First-principles data

At the DFT-LDA level, a (010) slab of Y$_{5}$HfP$_{6}$ (C2/m) (film 17.6 angstroms in thickness) shows a workfunction of 3.58 eV. At the DFT (PBEsol) level, a (110)-oriented film of MoNi$_{2}$Zn (thickness ~7 Å, Cr replacing the outermost Mo atoms) shows a workfunction of 4.59 eV. At the AM05 level, a (11$\bar{2}$0) slab of Ag$_{5}$Cu$_{2}$ (R$\bar{3}$m) (film 4.2 angstroms in thickness) shows a workfunction of 4.10 eV. According to DFT (PBEsol), a (010) slab of Ti$_{2}$WCu$_{4}$Al (P2$_{1}$/m) (film 6.7 angstroms in thickness) has a workfunction of 4.02 eV. At the r2SCAN meta-GGA level, I$_\text{Te}$ (6-fold site) in a sheet of Bi$_{3}$Te$_{4}$ (dopant: I, 6.25%) shows a workfunction of 4.37 eV. According to r2SCAN meta-GGA, a (110) slab of Sc$_{5}$Sb$_{4}$S (I4/mmm) (film 11.4 angstroms in thickness) has a workfunction of 4.03 eV. According to optPBE-vdW, a (010) slab of ZrCoGe (Pnma) (film 3.9 angstroms in thickness) has a workfunction of 4.47 eV. At the DFT-LDA level, a (10$\bar{1}$0) slab of La$_{6}$In$_{2}$Sb (P$\bar{6}$2m) (film 22.6 angstroms in thickness) shows a workfunction of 3.07 eV. According to DFT (PBEsol), a (010) slab of TaNbMoP$_{3}$ (Amm2) (film 8.1 angstroms in thickness) (remark: doubtful: the cells may differ in a second way, such as a distortion that only some of them made, so their differences needn't come from the stated change) has a workfunction of 4.34 eV. According to MS0, a (110) slab of Mg$_{5}$Hf$_{3}$ (P4/mmm) (film 4.4 angstroms in thickness) has a workfunction of 3.48 eV. At the r2SCAN meta-GGA level, the (001) surface of ScZrGe (P4/nmm) (15.0 Å film) shows a workfunction of 3.10 eV. According to vdW-DF-C09, a (001) slab of CoCu$_{2}$Al$_{8}$ (C2/m) (film 5.0 angstroms in thickness) has a workfunction of 3.94 eV. At the r2SCAN meta-GGA level, a (101) slab of Zr$_{2}$Ni$_{2}$Ag (P4/mbm) (film 8.9 angstroms in thickness) shows a workfunction of 3.49 eV. At the TM level, a (001)-oriented film of La$_{5}$RuTe$_{4}$ (slab thickness of about 10 Å, surface indexed in the ordered cell) shows a workfunction of 3.25 eV. At the DFT (PBEsol) level, the (010) surface of WMoGe4 (Cmmm) (16.4 Å film) shows a workfunction of 4.46 eV. According to HSE06 hybrid DFT, the (110) surface of Ag4Zn (C2/m) (10.2 Å film) has a workfunction of 3.97 eV. At the r2SCAN meta-GGA level, the (110) surface of Y2PtAg (P4/mmm) (9.9 Å film) shows a workfunction of 3.19 eV. At the BEEF-vdW level, the (100) surface of CrFe5Ni6 (C2/m) (12.1 Å film) (remark: doubtful) shows a workfunction of 5.16 eV. At the HSE06 hybrid DFT level, a (10$\bar{1}$0) slab of BaCu$_{2}$Al (P6$_{3}$/mmc) (film 3.7 angstroms in thickness) (remark: doubtful) shows a workfunction of 3.45 eV. According to r2SCAN meta-GGA, a (10$\bar{1}$0) slab of CoNiAs (P$\bar{6}$2m) (film 20.8 angstroms in thickness) has a workfunction of 4.82 eV. According to HSE12, a (11$\bar{2}$0) slab of RhCo$_{2}$Al$_{4}$ (R$\bar{3}$m) (film 10.2 angstroms in thickness) has a workfunction of 4.72 eV. At the BEEF-vdW level, a (10$\bar{1}$1) slab of Ni$_{3}$Sn$_{4}$ (R$\bar{3}$m) (film 10.5 angstroms in thickness) shows a workfunction of 4.57 eV. According to SOGGA, a (001) slab of ZrPtPd$_{2}$ (Cmcm) (film 6.9 angstroms in thickness) has a workfunction of 4.92 eV. At the vdW-DF-C09 level, a (110) slab of Zr$_{2}$AgIn (P4/mmm) (film 4.4 angstroms in thickness) shows a workfunction of 3.68 eV.